First-principles data

According to r2SCAN, N on O's site in amorphous In-Ga oxide (In:Ga = 1:1) (charge 0, with N bonded to Ga at 1.92 Å, Ga at 1.96 Å, In at 2.17 Å) (remark: a learned potential made the glass) has a Bader charge q_Bader of that N of -1.16 e. At the ωB97X-D3(BJ) level, gaseous GeF4(thf)⁺ (doublet, in loosely held pieces, cation of: tetrafluoro(tetrahydrofuran)germanium) shows a zero-point energy correction of 3.408 eV. According to transition-state theory on optB88-vdW//r2SCAN+rVV10, the reaction N-H* + HfCl4 → N-HfCl3* + HCl at a full inhibitor layer of benzoic acid (bound by PhCOOH + NH2* → C7H5O2* + NH3; 4.3 per nm²), less one molecule per cell, on NH2/NH-terminated amorphous Si3N4 (4.3 NH2/nm², 4.3 NH/nm²) (1.16 nm² supercell, gas pressure 10 Pa) (remark: not checked against measurements; its edge-sharing tetrahedra may be unusually reactive; one patch of a glass that a learned potential made; the slab has a lower form; with estimated vibrations) has an Arrhenius activation energy referenced to the adsorbed state at 250 °C of 1.62 eV, a log10 k_fwd (k_fwd in s⁻¹, adsorbed reactant) at 250 °C of -4.9, a log10(k_rev/s⁻¹) at 250 °C of 11.0 and a log10 of the reaction probability at 250 °C of -15.1. According to HSE06, vacant O site near the junction of SiO2 with the (111) surface of Si (layer: amorphous SiO2, distance from interface 2: 5.6 Å, bonded atoms: 2 Si) (remark: one site in one model; this method missed its lab check) has an A_iso(29Si) of the atom with the highest spin population, q = +1 of -1042.0 MHz. According to r2SCAN-D4//ωB97X-D3(BJ), gaseous Ir(C2H4)2 (name: bis(ethylene)iridium) (remark: not checked against measurements) has a vertical ionization energy of 7.47 eV, an adiabatic electron affinity of 0.82 eV and an E(neutral) − E(anion) at the anion's equilibrium geometry of 1.28 eV. According to HSE06 on r2SCAN geometries, an O atom (bonded to 3 Ga; 3.87 Å from the defect) at interstitial H (charge +1; as a hydroxyl; nearest metals Ga at 2.5 Å, Ga at 2.6 Å, Ga at 2.6 Å, Ga at 3.2 Å and Ga at 3.3 Å) in amorphous Ga2O3 (remark: such values missed their lab check; a learned potential made the glass) has a ¹⁷O quadrupolar coupling constant C_Q of 4.44 MHz. According to transition-state theory on r2SCAN+rVV10, the reaction C=C + HF → C(F)-CH of one molecule with one C=C bond in hydrogenated amorphous carbon (a-C:H) with 36% H (modelled as C96H54) (at one 1.35 Å bond picked as typical, with the attacked C bonded to 3 C, and the double bond's other C to 1 H and 2 C at angles of 120° and 124° to the bond) (remark: not checked against measurements; the glass is a bond-switching model; no tunnelling or back reaction) has a log10 of the pre-exponential factor in s⁻¹ at 25 °C, including the zero-point contribution of 12.7, a log10 rate coefficient (s⁻¹, molecule already at the bond, 400 °C) of -3.6, a log₁₀ k_eff (effective rate per bond in s⁻¹, equilibrium with 1 bar gas, 400 °C) of -6.9, a log10 of the pre-exponential factor in s⁻¹ at 400 °C, including the zero-point contribution of 12.2, a log10 rate coefficient (s⁻¹, molecule already at the bond, 900 °C) of 2.9 and a log₁₀ k_eff (effective rate per bond in s⁻¹, equilibrium with 1 bar gas, 900 °C) of -1.4. At the r2SCAN+rVV10 level, a rearranged model of OH-containing a-Ta2O5 with HF adsorbed at an areal density of 3.1 nm⁻² (in-plane supercell area: 1.27 nm2) (remark: one patch of a glass that a learned potential made) shows a n_bb,broken per simulation cell of 0.0. According to rev-vdW-DF2//r2SCAN+rVV10, the reaction [C6H6N]* + Hf(NMe2)4 → NMe2* + [C6H6N]Hf(NMe2)3 (Hf(NMe2)4 = tetrakis(dimethylamido)hafnium) at a full inhibitor layer of aniline (bound by aniline + OH* → C6H6N* + H2O; 4.2 per nm²) on Cu2O(100) with a bridging OH density of 5.6 nm⁻², as a model of the native oxide on Cu (1.43 nm² periodic slab model) (remark: not checked against measurements; a surface atom is drawn up, over an unknown barrier; an inhibitor lifts off the surface, over an unknown barrier; from a constrained structure, not a true saddle) has a saddle-point energy relative to the isolated reactants of 3.23 eV and a reaction barrier from the adsorbed state of 3.85 eV. At the LAK + Boltzmann transport with a constant mean free path level, Hg3Y in P63/mmc, #194 (crystal structure from r2SCAN) (remark: the same calculation in r2SCAN missed its lab check; the mean Hall coefficient's sign depends on the scattering that is assumed) shows an ordinary R_H (B ∥ a, B → 0, 295 K) of -1.21 ×10⁻¹⁰ m³/C, a weak-field ordinary Hall constant at 295 K for a c-axis field (positive if hole-like) of 2.92 ×10⁻¹⁰ m³/C and an ordinary Hall effect (OHE) coefficient averaged over orientations at 295 K (weak field, negative for electrons) of 0.164 ×10⁻¹⁰ m³/C. At the r2SCAN level, migration of the Ge interstitial in sinoite (disilicon dinitride oxide) (path: the lowest for long-range travel along one line, charge +2) (remark: not checked against measurements) shows a lowest principal value of the migration dipole tensor, P_saddle − ⟨P_ground⟩ with the ground state averaged over its orientations (positive when it dilates the lattice) of -0.8 eV, an intermediate principal value of the saddle-point elastic dipole tensor relative to the orientation-averaged ground state (positive = expansive) of -0.8 eV and a ΔP_max, largest principal elastic dipole of the transition state after subtracting the orientation-averaged ground-state dipole (positive for dilatation of the crystal) of 10.2 eV. According to r2SCAN-D4/SMD//B3LYP-D4, HF-mediated Si–O bond breaking with H3O⁺ participation in the oxidized-SiGe model compound SiF3-OGe(OH)3 in water (3 additional explicit water molecules, 1 M preassociated etchant, associative pathway) (remark: this method missed its lab check) has an overall free-energy barrier ΔG‡ (25 °C, largest climb from the reactants or any earlier minimum) of 33.3 kJ mol⁻¹ and a log₁₀(k_TST/s⁻¹) per bond (25 °C, [preassociated etchant] = 1 M) of 7.0. At the ωB97M-V//ωB97X-D3(BJ) level, gaseous Ru(allyl)(CO)⁻ (singlet, anion of: (allyl)(carbonyl)ruthenium) (remark: a ground state's spin is unsure) shows an E(triplet) − E(singlet) of 0.10 eV. According to r2SCAN+rVV10//rev-vdW-DF2, the reaction CH3CC* → CH2CC* + H* on Si-terminated NbSi2(10-12) (remark: the same calculation in rev-vdW-DF2 missed its lab check) has a forward activation barrier from the adsorbed reactant of 1.22 eV. According to transition-state theory on rev-vdW-DF2//r2SCAN+rVV10, the reaction HfCp2Me2 → Hf(C5H5)Me2* + C5H5* (HfCp2Me2 = bis(cyclopentadienyl)dimethylhafnium) on bare C54-TiSi2(001) (1.57 nm² cell, gas at 10 Pa) (remark: this method missed its lab check on sticking probabilities; a lower, reacted state exists; other bonds change too; the product can fall back, so it assumes a further step that takes 1 s; the saddle may be that of another motion; the slab has a lower form) has a log10 of the net turnover frequency in s⁻¹ at 150 °C, neglecting competing reactions of 4.1, a log10 of the net turnover frequency in s⁻¹ at 250 °C, neglecting competing reactions of 4.1, a log10 of the net turnover frequency in s⁻¹ at 350 °C, neglecting competing reactions of 3.9 and a log10 of the net turnover frequency in s⁻¹ at 450 °C, neglecting competing reactions of 1.6. At the PBEsol level, Ti-substituted wurtzite GaN (cation-site fraction 18.8%) with compensating cation vacancies (cation-site fraction 6.25%) (zero stress, single Ga36Ti9N48 SQS, homogeneous polarization switching via the nonpolar h-BN-like phase) (remark: not checked against measurements) shows a ferroelectric switching barrier of 258.7 meV per formula unit, an energy difference between the reversed and initial states at fixed dopant positions of 25.6 meV per formula unit and a c-axis spontaneous polarization, half the polarization change on switching of 130.3 μC cm⁻².